{"formula": "wurtzite GaN", "sg": "P63mc", "case": "Li on Ga's site next to Sn on Ga's site, in its lowest form at each charge", "xc": "HSE06", "remark": "not checked against measurements", "minimum principal component of the elastic dipole tensor for q = 0 (positive = expansive) [eV]": 8.3, "intermediate eigenvalue of the elastic dipole tensor in charge state 0 (positive for lattice expansion) [eV]": 9.4, "largest principal value of the elastic dipole tensor in charge state 0 (positive for lattice expansion) [eV]": 11.7}
{"formula": "a-InZnO (In:Zn = 1:2)", "case": "mean spectrum of 8 random O atoms, quenched sample no. 6, free of defects, convolved with a 1 eV broadening function, energies calibrated on the observed peak of ZnO", "xc": "r2SCAN with half a core hole", "remark": "not checked against measurements; a learned potential made the glass", "O K-edge XAS cross section at the maximum of the sole peak [Mb]": 0.96}
{"formula": "zinc and molybdenum co-doped zinc blende AlN, 25 at.% Zn and 8.33 at.% Mo on the cation sublattice", "case": "fully relaxed, single Al32Zn12Mo4N48 SQS", "xc": "HSE06 on r2SCAN+rVV10 geometries", "remark": "this method missed its lab check", "theoretical bandgap energy (counting any defect levels) [eV]": 1.42}
{"formula": "layered hexagonal phase of GaN with a gadolinium cation fraction of 33.3%, constrained to stay flat", "case": "wz (0001) in-plane lattice, ε_∥ = +1%, 1 SQS, Ga32Gd16N48", "xc": "LDA", "remark": "not checked against measurements", "energy above the wurtzite film [meV per formula unit]": 310.3}
{"formula": "gaseous SiF3(iPr-amd)", "case": "name: (N,N'-diisopropylacetamidinato)trifluorosilane", "xc": "r2SCAN-D4//ωB97X-D3(BJ)", "remark": "not checked against measurements; the ion is at best metastable; a dipole-bound anion wouldn't show in this basis", "adiabatic electron affinity (AEA) [eV]": 0.06}
{"formula": "HfC", "sg": "Fm-3m", "case": "Al solute, element-rich limits at μ_i = μ_i(pure element) or where a vacancy formation energy reaches zero, other compounds neglected", "xc": "PBEsol on r2SCAN geometries", "remark": "not checked against measurements", "equilibrium interstitial diffusion activation energy Q in the Hf-rich limit, measured from its lowest-energy site [eV]": 5.32, "equilibrium interstitial diffusion activation energy Q in the C-rich limit, measured from its lowest-energy site [eV]": 6.54}
{"formula": "a single W adatom on bare wurtzite ZnO(10-10)", "xc": "r2SCAN+rVV10", "remark": "this method missed its lab check on barriers; a lower site may have been missed; the adatom is metastable, as it's lower once it enters or rearranges the surface; it may sink or react before it hops; may depend on the cell and k-mesh; assumes that the spin changes freely along the path", "E_a for hopping along the fast-diffusion direction [eV]": 0.414, "activation energy for surface diffusion by hopping, second-lowest-barrier direction [eV]": 2.199}
{"formula": "zero-bias MIM junction of FE Hf0.5Zr0.5O2(001) (Pca2_1) with Pt(111) on both sides", "case": "8 cation layers thick, ordered alloy, fcc Pt strained to match the film, abrupt interfaces, single domain, polarization relative to cubic fluorite", "xc": "TASK on r2SCAN+rVV10 geometries", "remark": "not checked against measurements; the electrode is strained by up to 5.7%; an electrode reconstructed", "electric field across the film thickness (negative when opposing the polarisation) [MV/cm]": 2.4}
{"formula": "step SiBrN(CH3)2* → N(CH3)2* + SiBr* on the tetragonal polymorph of MoSi2, (110) facet, Mo/Si-terminated", "xc": "harmonic transition-state theory on RPBE//rev-vdW-DF2", "base-10 logarithm of the forward reaction rate constant in s⁻¹ at 200 °C": 4.3, "base-10 logarithm of the forward reaction rate constant in s⁻¹ at 300 °C": 5.9, "base-10 logarithm of the forward reaction rate constant in s⁻¹ at 400 °C": 7.0, "log10 of the reverse rate constant in s⁻¹ at 300 °C, per site at unit coverages": 6.8}
{"formula": "4H-SiC", "case": "Hg(Si), 4H polytype, charge -1, spin 1/2, on the hexagonal site of Si, about C1 symmetry, nucleus: Hg with 4 C at 2.15 to 2.22 Å, part of the defect, 2.22 Å from the atom with the most spin", "xc": "DD-PBE0 on HSE06 geometries", "remark": "the isotropic part lacks core polarization", "isotropic ¹⁹⁹Hg hyperfine coupling a [MHz]": -705, "anisotropic ¹⁹⁹Hg hyperfine constant b (A∥ = a + 2b) [MHz]": 173}
{"formula": "reaction Mo((CH3)3CN)(N(CH3)2)2* → Mo((CH3)3CN)(N(CH3)2)* + N(CH3)2* on Si-terminated Mo5Si3(110)", "xc": "r2SCAN+rVV10//rev-vdW-DF2", "remark": "this method puts whole depositions too far uphill; a ligand is bound by another atom than usual", "reaction energy with each species adsorbed separately [eV]": -1.37}
{"formula": "Al(CH3CH(CH2)CH3)(CH2CHCH2)* decomposition to Al(CH3CH(CH2)CH3)* and CH2CHCH2* on aluminum-terminated Ni2Al3(10-11)", "xc": "rev-vdW-DF2", "remark": "this method missed its lab check; the saddle has no imaginary mode on a rigid slab; the barrier may be too low, as DFT didn't follow the whole path", "activation energy (E_a) relative to the adsorbed reactant state [eV]": 0.10}
{"formula": "ClF3 on the hydroxylated (111) surface of cubic bixbyite In2O3, 3.4 bridging OH nm⁻²", "case": "not dissociated, surface concentration 0.56E14 cm-2", "xc": "r2SCAN+rVV10", "remark": "not checked against measurements; partly dissociated, with a bond stretched by over 18%; at best metastable, as a reacted form is lower in r2SCAN+rVV10", "adsorption energy (negative if bound) [eV]": -1.88}
{"formula": "o-Hf0.5Zr0.5O2(100)/a-SiO2 heterostructure", "case": "O atom (bonded to 2 Si at 1.59 Å with an angle of 145°; 4.7 Å from the defect's centre; 5.8 Å into the amorphous SiO2 from the other interface) at an O vacancy (charge 0; 3.0 Å into the amorphous SiO2 from the interface) in a stack", "xc": "HSE06 ΔSCF", "remark": "atoms' shifts narrowly missed their lab check; one small model of the interface; the alloy is an ordered stand-in", "E_B(O 1s, with defect) − E_B(O 1s, same atom without defect) [eV]": -0.07}
{"formula": "substitutional Ge_Si near the interface of Si4O5N2 with an Si(001) substrate", "case": "1.4 Å into the amorphous Si4O5N2 from interface 2, at a site bonded to 1 N + 3 O, Fermi level at the VBM of Si, against Ge and Si", "xc": "HSE06", "remark": "one site in one model; not checked against measurements", "formation energy of the defect with charge q = 0 [eV]": 3.34}
{"formula": "transition state of the gas-phase protolysis Pt(CH3)2CpI + HI → Pt(CH3)CpI2 + CH4", "case": "singlet pathway, elementary step 2 of 2", "xc": "ωB97X-D3(BJ)", "r_H–C (bond formed during the reaction) [Å]": 1.12, "H-C Mayer bond order (bond formed by the reaction)": 0.81}
{"formula": "wurtzite ZnO with 16.7% Li and 16.7% Al on the cation sublattice", "case": "fully relaxed, one Zn32Li8Al8O48 SQS, uniform switching through the layered hexagonal (P6_3/mmc) structure", "xc": "PBEsol", "remark": "not checked against measurements", "switching barrier E_b [meV per formula unit]": 73.2, "E_reversed − E_initial (dopants fixed in place) [meV per formula unit]": 2.8, "spontaneous polarisation along c, taken as half the switched charge [μC/cm²]": 86.9}
{"formula": "ordered Mg0.25Zn0.75Se", "sg": "P-43m", "case": "Cd(Mg), ordered alloy, at the chemical-potential limit that minimizes the defect formation energy, μ_Cd = -1.49 eV and μ_Mg = -2.91 eV referenced to the elements", "xc": "r2SCAN with HSE06 band edges", "remark": "not checked against measurements", "defect formation energy ΔH_D,q (q = +2, E_F = E_V) [eV]": 0.90, "defect formation energy ΔH_D,q (q = 0, E_F = E_V) [eV]": 0.00, "formation energy ΔE_f with the Fermi level at the center of the bandgap [eV]": 0.00}
{"formula": "wurtzite AlN", "sg": "P63mc", "case": "B on Al's site next to Si on Al's site, charge 0, spin 1/2, about C1 symmetry, nucleus: Si with 4 N at 1.69 to 1.80 Å, part of the defect, 3.78 Å from the atom with the most spin", "xc": "HSE06", "remark": "the isotropic part lacks core polarization", "smallest-magnitude principal value of the ²⁹Si hyperfine tensor [MHz]": -0.10, "intermediate-magnitude principal value of the ²⁹Si hyperfine tensor [MHz]": 0.27, "²⁹Si principal hyperfine coupling constant of largest magnitude [MHz]": 0.44}
{"formula": "adsorbed CH3I on Pt(111)", "xc": "r2SCAN+rVV10//rev-vdW-DF2", "remark": "the same calculation in rev-vdW-DF2 missed its lab check on binding energies", "adsorption free energy in the harmonic approximation at 200 °C and 10 Pa [eV]": -0.12, "adsorption free energy in the harmonic approximation at 300 °C and 10 Pa [eV]": 0.11, "adsorption free energy in the harmonic approximation at 400 °C and 10 Pa [eV]": 0.33}
{"formula": "W5Si3", "sg": "I4/mcm", "case": "structure type W5Si3, tensile axis ∥ [100], other σ_ij = 0", "xc": "PBEsol", "true tensile stress at 1% strain [GPa]": 3.73, "true tensile stress at 2.5% strain [GPa]": 8.72, "true tensile stress at 5% strain [GPa]": 15.3, "true tensile stress at 7.5% strain [GPa]": 19.8, "true tensile stress at 10% strain [GPa]": 22.4, "true tensile stress at 12.5% strain [GPa]": 23.7}
{"formula": "rupture of the Si–N linkage of Si(NH2)2(OH)–NHSiH3 (a molecular model of silicon nitride) on reaction with the F⁻ ion in water", "case": "no additional explicit H2O molecules, 1 mol/L etchant, associative route", "xc": "ωB97M-V/SMD//B3LYP-D4", "remark": "this method missed its lab check; the change with temperature is unreliable; with so few waters the barrier may be far off; ωB97M-V's Si-N barriers are far below those from measured etch rates", "Gibbs free energy barrier at 80 °C (largest rise from the reactants or any preceding minimum) [kJ mol⁻¹]": 72.1, "log10 of the pseudo-first-order Eyring rate constant per bond in s⁻¹ at 80 °C and 1 mol/L etchant": 2.2}
{"formula": "NbAl3", "sg": "I4/mmm", "case": "Ir on Al's site, the lowest of the inequivalent sites", "xc": "optB86b-vdW on r2SCAN geometries", "remark": "not checked against measurements", "heat of solution of iridium (references: bulk Ir and bulk Al) [eV]": 0.14}
{"formula": "the gas-phase protolysis Ta(CH3)3Cl2 + HBr → Ta(CH3)3BrCl + HCl", "xc": "transition-state theory with Eckart tunneling on r2SCAN-D4//ωB97X-D3(BJ)", "remark": "the same calculation in ωB97M-V missed its lab check on rates", "decadic logarithm of the reaction rate constant in cm³ per molecule per second at 100 °C in the high-pressure limit": -20.1, "decadic logarithm of the reaction rate constant in cm³ per molecule per second at 200 °C in the high-pressure limit": -18.7, "decadic logarithm of the reaction rate constant in cm³ per molecule per second at 300 °C in the high-pressure limit": -17.7, "decadic logarithm of the reaction rate constant in cm³ per molecule per second at 400 °C in the high-pressure limit": -17.0}